DFT results

TaS2, isolated sheet, two monolayers in the same orientation, sulfur above sulfur; LDA; DOS within ~0.2 eV of EF 0.536 states/eV per atom